Formula & Space group & Functional & Calculated monolayer bandgap Eg [eV] \\
\hline
MnH2C6O4S & C2/c & hybrid DFT (HSE06) & 3.91 \\
LaCeO2I2 & P4mm & hybrid DFT (HSE06) & 3.61 \\